{"compound": "SnGe5S4Se8", "system": "atomically thin sheet", "method": "LDA", "remark": "doubtful: it includes the strain energy of another functional's geometry", "mixing enthalpy ΔH_mix with respect to Sn3S2Se4 and Ge3S2Se4 in the same 2D structure [meV per atom]": 9.990}
{"compound": "Sn2GeS2Se4", "system": "sheet", "method": "WC", "remark": "doubtful: it includes the strain energy of another functional's geometry", "mixing enthalpy ΔH_mix with respect to Sn3S2Se4 and Ge3S2Se4 in the same 2D structure [meV per atom]": 11.40}